Computed values

Crystal & Case & Functional & Remark & Result \\
\hline
an extra Ga atom in amorphous Ta4N & relaxed from the largest voids, mean over sites & r2SCAN meta-GGA & this method missed its lab check; a learned potential made the glass; single hops understate the barrier to diffusion & barrier of the easiest single hop 2.16 eV; solution energy at the easiest hop's saddle (against bulk Ga) 1.45 eV \\
an extra Li atom in amorphous W39Si23N38 & relaxed from the largest voids, mean over sites & PBEsol on r2SCAN geometries & the same calculation in r2SCAN missed its lab check; a learned potential made the glass; the glass settled further at some sites; single hops understate the barrier to diffusion & barrier of the easiest single hop 0.75 eV; solution energy at the easiest hop's saddle (against bulk Li) -0.62 eV \\
Au interstitial in a-Ru70Ta30 & relaxed from the largest voids, mean over sites & r2SCAN meta-GGA & this method missed its lab check; a learned potential made the glass; single hops understate the barrier to diffusion & barrier of the easiest single hop 1.96 eV \\
Pt interstitial in a-TaC & relaxed from the largest voids, mean over sites & r2SCAN meta-GGA & this method missed its lab check; a learned potential made the glass; the glass settled further at some sites; some hops end in hardly any well; single hops understate the barrier to diffusion & barrier of the easiest single hop 1.84 eV; solution energy at the easiest hop's saddle (against bulk Pt) 1.30 eV \\